Calculated properties

* NaSr2O6At in Fm-3m, cubic: PBEsol density 5.897 g/cm³, mean distance to the nearest neighbour 2.182 Å, lattice constant a 8.281 Å, mean distance from Sr to its 12 nearest neighbours 2.930 Å
* SrAg2SnS3Se in P1, neutral Ag vacancy (site 2 of 2), 32-atom cell, from the pure elements: r2SCAN formation energy 0.34 eV